Calculated properties

Q: What does r2SCAN meta-GGA give for ZrMnSi$_{2}$ [Pbam, no. 55]?
A: The bulk modulus is 137 GPa.

Q: What does r2SCAN meta-GGA give for the (100) ScNi$_{3}$ surface [Pm$\bar{3}$m, no. 221]?
A: The surface energy is 2.16 J/m2.